DFT results

crystal	symmetry	method	remark	piezoelectric strain coefficient (d15) [pC/N]	piezoelectric strain coefficient (d31) [pC/N]	piezoelectric strain coefficient (d33) [pC/N]
LiSr4Si4N8F	P4nc	DFT (r2SCAN)	signs depend on the cell's orientation	-0.9	0.2	-0.6